Relaxed structures from a DFT study of Lu on Hf's site next to Zr on Hf's site in HfO2 (P21/c)

They can include metastable forms, forms that only their symmetry keeps from distorting, and reference structures, such as a clean host or a free molecule. Many lattices were held, and may come from another functional. Learned potentials proposed many of the starting structures, and made any amorphous part.

A supercell with the defect (46 Hf, 1 Lu, 96 O and 1 Zr atoms, net moment 1 μB), relaxed in HSE06:
144
Lattice="-4.2489 10.3633 -5.2169 4.2489 10.3633 5.2169 11.0918 -5.1816 -5.2374" pbc="T T T"
Lu 7.666 5.298 -8.911
O 6.081 6.548 -7.904
O 6.57 3.777 -7.695
O 6.655 9.046 -7.744
O 8.491 11.236 -7.067
O 8.471 0.869 -7.045
O 3.336 6.032 -7.027
O 8.521 6.094 -6.999
Hf 5.084 10.138 -6.761
Hf 5.064 4.965 -6.747
Hf 7.288 2.364 -6.309
Zr 7.299 7.542 -6.32
Hf 2.193 7.556 -6.315
O 9.02 -1.711 -6.036
O 3.897 3.454 -6.015
O 9.012 3.463 -6.048
O -1.206 8.635 -6.029
O 3.911 8.633 -6.038
O 9.017 8.669 -6.007
O 10.858 -3.882 -5.399
O 10.851 1.245 -5.351
O 5.725 11.618 -5.35
O 10.84 11.584 -5.351
O 5.73 1.253 -5.338
O 0.634 6.435 -5.344
O 5.724 6.421 -5.312
O 10.864 6.436 -5.343
O 0.614 11.637 -5.33
O 6.213 3.921 -5.103
O 1.107 9.117 -5.119
O 6.199 9.116 -5.111
O 8.045 1.716 -4.426
O 2.929 6.913 -4.424
O 8.04 6.904 -4.402
O -2.094 12.121 -4.433
O 2.92 12.093 -4.423
O 8.032 12.06 -4.449
Hf 9.758 2.811 -4.158
Hf 9.73 13.145 -4.159
Hf 9.763 -2.391 -4.149
Hf 4.647 2.807 -4.138
Hf -0.455 7.988 -4.14
Hf 4.653 7.986 -4.145
Hf 9.759 7.985 -4.148
Hf -0.325 13.234 -4.136
Hf 4.65 13.165 -4.149
Hf 6.875 0.211 -3.705
Hf 11.979 0.212 -3.716
Hf 1.761 5.41 -3.709
Hf 6.866 5.395 -3.699
Hf 11.983 5.395 -3.712
Hf 1.765 10.57 -3.686
Hf 6.862 10.571 -3.702
Hf 11.978 10.575 -3.719
Hf 6.867 15.756 -3.709
O 8.588 -0.877 -3.428
O 3.475 4.321 -3.422
O 8.586 4.31 -3.427
O -1.531 9.508 -3.414
O 3.487 9.501 -3.424
O 8.58 9.485 -3.413
O 3.489 14.687 -3.429
O 8.575 14.669 -3.429
O 5.307 1.331 -2.725
O 10.421 1.333 -2.748
O 0.19 6.519 -2.727
O 5.306 6.522 -2.723
O 10.418 6.508 -2.737
O 0.222 11.73 -2.72
O 5.304 11.694 -2.736
O 10.41 11.666 -2.746
O 5.301 16.884 -2.738
O 5.784 -1.335 -2.508
O 5.779 3.844 -2.502
O 10.889 3.844 -2.521
O 0.666 3.863 -2.516
O 0.724 9.029 -2.487
O 5.785 9.025 -2.501
O 10.897 9.018 -2.517
O 0.693 14.236 -2.504
O 5.784 14.202 -2.507
O 7.614 0.861 -1.819
O 7.607 6.044 -1.802
O 2.503 6.061 -1.827
O 12.729 6.059 -1.836
O 2.512 11.232 -1.808
O 7.612 11.236 -1.817
O 2.507 16.415 -1.808
O 2.487 0.875 -1.733
Hf 4.221 -0.219 -1.521
Hf -0.913 4.975 -1.532
Hf 4.218 4.981 -1.543
Hf 9.332 4.967 -1.542
Hf -0.893 10.148 -1.533
Hf 4.222 10.147 -1.532
Hf 9.331 10.146 -1.545
Hf -0.897 15.319 -1.519
Hf 4.227 15.331 -1.538
Hf 1.296 2.426 -1.146
Hf 6.456 2.369 -1.106
Hf 11.539 2.368 -1.113
Hf 1.33 7.556 -1.086
Hf 6.444 7.561 -1.093
Hf 11.555 7.554 -1.101
Hf 1.332 12.733 -1.077
Hf 6.438 12.736 -1.088
Hf 1.313 17.922 -1.081
O 8.164 3.449 -0.825
O 3.062 3.482 -0.803
O 13.218 3.475 -0.823
O 3.052 8.64 -0.801
O 8.157 8.648 -0.807
O 3.049 13.824 -0.817
O 4.881 6.447 -0.116
O 9.983 6.442 -0.129
O 4.876 11.617 -0.125
O 0.167 19.382 0.044
O 0.264 3.909 0.107
O 10.457 3.924 0.096
O 5.397 3.955 0.101
O 0.237 9.097 0.113
O 5.358 9.115 0.11
O 10.469 9.109 0.096
O 0.249 14.274 0.109
O 5.352 14.291 0.102
O 2.085 6.875 0.791
O 7.186 6.931 0.803
O 12.292 6.896 0.781
O 2.08 12.075 0.794
O 7.169 12.088 0.82
O 2.055 17.276 0.805
Hf 3.788 7.988 1.077
Hf 8.908 8.001 1.074
Hf 3.783 13.174 1.062
Hf 6.037 5.433 1.529
Hf 6 10.571 1.523
O 2.587 4.223 1.81
O 2.609 9.486 1.809
O 7.728 9.513 1.813
O 2.61 14.676 1.799
O 4.44 6.519 2.493
O 4.456 11.712 2.473
O 4.926 9.038 2.707
Hf 3.346 10.139 3.693
